First-principles data

DFT-r2SCAN gives Sc6SnAs2S3 [C2/m] an optical reflectivity R at 450 nm of 35 %, an optical reflectivity R at 550 nm of 38 %, an optical reflectivity R at 633 nm of 39 % and an optical reflectivity R at 650 nm of 38 %.
DFT-r2SCAN gives LaIrPdSn2 [P21/m] an optical reflectivity R at 450 nm of 40 %, an optical reflectivity R at 550 nm of 43 %, an optical reflectivity R at 633 nm of 50 % and an optical reflectivity R at 650 nm of 52 %.